First-principles data

ZnScInF6 [P312] by r2SCAN shifted to the HSE06 gap -> refractive index in the long-wavelength limit 1.61, ion-clamped dielectric constant 2.59, refractive index at 589 nm 1.64, long-wavelength refractive-index anisotropy 0.012, birefringence (λ = 589 nm) 0.014, reciprocal dispersive power 27
Mg2Pd3Pt4 [C2/m] by DFT (r2SCAN) -> volume per atom 15.2 A^3/atom
orthorhombic IrNiSr [#74] by DFT (r2SCAN) -> total DOS at the Fermi energy calculated with SOC 0.59 per eV per atom
monoclinic AuGeP [#5] by DFT (r2SCAN) -> elastic stiffness constant C<sub>11</sub> 101 GPa, elastic stiffness constant C<sub>12</sub> 59.1 GPa, elastic stiffness constant C<sub>13</sub> 79.2 GPa, elastic stiffness constant C<sub>22</sub> 236 GPa, elastic stiffness constant C<sub>23</sub> 70.5 GPa, elastic stiffness constant C<sub>33</sub> 174 GPa
CsAc(HF2)2F2 [C2/c] by DFT (r2SCAN) -> formation energy per atom -3.10 eV/atom
trigonal V<sub>2</sub>AlAcO<sub>8</sub> [#164] by DFT (r2SCAN) -> calculated band gap 3.62 eV
cubic Ga<sub>12</sub>Mg [#204] by DFT (r2SCAN) -> Ga 4s partial density of states at the Fermi level per eV per Ga atom 0.084, Ga 4p partial density of states at the Fermi level per eV per Ga atom 0.23
NaSr2AcTe4 [P2/m] by r2SCAN with spin–orbit coupling -> band gap E<sub>g</sub> including spin-orbit coupling (r2SCAN) 1.29 eV
tetragonal Bi<sub>2</sub>MoTi<sub>5</sub> [#139] by DFT (r2SCAN) -> unscreened Drude plasma energy 3.25 eV, minimum unscreened ħω_p over polarizations 2.87 eV, lowest plasmon energy 17.57 eV, opaque-surface solar absorptance α<sub>sol</sub> 44 %, visible light transmittance of a 10 nm film 18 %, width of the hyperbolic region 0.00 eV
triclinic V<sub>2</sub>Cu<sub>3</sub>Bi<sub>4</sub>O<sub>14</sub> [#2] by r2SCAN+U -> largest on-site spin moment (sphere-integrated) 0.68 Bohr magnetons
Ti8C3O3N [R-3m] by DFT (r2SCAN) -> density of states at the Fermi energy 0.47 per eV per atom
Ti2MnNiPt2Ga2 [P-4m2] by DFT (r2SCAN) -> d ln μ/d ln V of the magnetic moment μ 2.25, modulus of hydrostatic compression 155 GPa
orthorhombic PtLaGe [#44] by DFT (r2SCAN) -> Ge-site V<sub>zz</sub> 9.54 ×10²¹ V/m², asymmetry parameter of the electric field gradient at Ge 0.08, magnitude of e²qQ/h at the Ge site 45.2 MHz, highest nuclear quadrupole resonance frequency of germanium 7.53 MHz
triclinic ErPSe<sub>4</sub> [#2] by r2SCAN+rVV10 -> volume per atom 26.5 A^3/atom
orthorhombic AuBaSeF [#67] by r2SCAN shifted to the HSE06 gap -> a-axis refractive index at 589 nm 2.47, index of refraction along b at a wavelength of 589 nm 2.75, refractive index n in the crystallographic c direction at λ = 589 nm 2.49
monoclinic GaIr<sub>2</sub>Y<sub>2</sub> [#15], recoil-free γ-ray resonance absorption by iridium-193 by DFT (r2SCAN) -> Ir isomer shift relative to Ir metal 1.44 mm/s